Calculated properties

r2SCAN predicts that SrCd6Zn2Ag2 (Amm2) (remark: doubtful) has an energy of mixing from SrCd6Zn4 and SrCd6Ag4 in the P-6m2 structure of 2.871 meV/atom.
PBEsol+DMFT gives Al-site Pb (PbAl) (8-fold site) in Al4NiCo2Rh (R-3m) (with 6.25% lead) a largest lasting moment of a d shell in the paramagnet of 0.397 μB and a largest instantaneous moment of a d shell of 1.369 μB.
HISS+SOC gives a (010)-oriented surface of BaS3 (Aea2) (film 8.6 angstroms in thickness) (remark: doubtful: it includes the strain energy of another functional's geometry) a surface energy of 0.24 J/m².
PBEsol gives the (001) surface of MgH2OCl2 (Pnma) (11.3 Å film) a theoretical band gap of 2.72 eV.